Co2Pd3Si10 (I4/mmm), +1.6% biaxial strain in the (001) plane by r²SCAN (remark: doubtful) -> strain energy per atom 2.071 meV per atom
ferroelectric orthorhombic HfO2, +1.6% uniaxial strain along [100] by GGA-PBEsol -> cell length a 5.312 angstrom, length of lattice vector b 4.993 angstrom, lattice constant c 5.027 angstrom, ρ_calc 10.49 g/cm^3, ⟨d_NN⟩ 2.058 angstrom, shortest bond length from O to its first coordination sphere 2.029 angstrom; vs measured: unstrained HfO2 (tetragonal, P42/nmc): density 10.01 g/cm³ (high-temperature phase)
Ti2NbTa2C5 (Imm2) by GGA-PBEsol -> calculated bandgap 0.0 eV
ScAlO3 (R32) by r²SCAN -> heat of formation -3.5 eV per atom
VSn2S6 (P-3m1), +1.5% uniaxial strain along [0001] by rev-vdW-DF2 -> net magnetic moment μ 0.1 μB/atom
SnBi (Cmce) by GGA-PBE -> volume 30 A^3/atom
Ba2ScTaO6 (Pmm2) by r²SCAN -> volume 14 A^3/atom
K2BaMgP2O8 (P-3m1), -1% biaxial strain in the (0001) plane by r²SCAN -> volume 13 A^3/atom